{"compound": "CuAu-I ordered InGaAs2", "space_group": "P-4m2", "method": "r2SCAN+rVV10", "V/N [A^3/atom]": 25.2}
{"compound": "LuMg3", "space_group": "Fm-3m", "method": "r2SCAN meta-GGA", "V/N [A^3/atom]": 23.6}
{"compound": "orthorhombic barium cadmium phosphide BaCd₂P₂", "space_group": "Pnma", "method": "r2SCAN meta-GGA", "ΔH_f [eV/atom]": -0.73}
{"compound": "Mg2Ni3Si-type Sm₂Rh₃Ga", "system": "U: 5, valence: 3", "method": "r2SCAN+U, with Sm³⁺ and U = 5 eV", "position of the highest occupied 4f level (r2SCAN+U) [eV]": -5.3, "r2SCAN+U energy of the lowest unoccupied 4f state [eV]": 0.2}
{"compound": "tetragonal sodium nickel palladium fluoride Na₂NiPdF₆", "space_group": "I4/m", "method": "DFT (PBE)", "mass per unit volume [g/cm3]": 4.07, "decomposition energy (negative if stable) [meV/atom]": 70, "E_coh [eV/atom]": 3.69}
{"compound": "tetragonal CsCaBr₂Cl", "space_group": "P4/mmm", "method": "r2SCAN+rVV10", "magnetization M [μ_B/atom]": 0.00}
{"compound": "orthorhombic LaGdAgSbTe₂", "space_group": "Cmcm", "method": "r2SCAN meta-GGA", "magnetization M [μ_B/atom]": 0.00}
{"compound": "orthorhombic cesium cobalt sulfide CsCoS₂", "space_group": "Immm", "method": "r2SCAN meta-GGA", "mass per unit volume [g/cm3]": 3.69, "decomposition energy (negative if stable) [meV/atom]": 2, "E_coh [eV/atom]": 3.69}
{"compound": "tetragonal samarium zinc antimonide Sm₂ZnSb₄", "space_group": "P4̄m2", "method": "r2SCAN meta-GGA", "mass per unit volume [g/cm3]": 7.46, "density of states at the Fermi level [per eV per atom]": 0.321}
{"compound": "tetragonal Co₃Ni intermetallic", "space_group": "P4/mmm", "method": "r2SCAN meta-GGA", "magnetization M [μ_B/atom]": 1.58}
{"compound": "trigonal chromium oxide Cr₇O₁₂", "space_group": "P312", "method": "r2SCAN+U", "magnetization M [μ_B/atom]": 0.63}
{"compound": "baddeleyite-type NbON", "method": "r2SCAN+rVV10", "mass per unit volume [g/cm3]": 6.39, "decomposition energy (negative if stable) [meV/atom]": -77, "E_coh [eV/atom]": 6.86}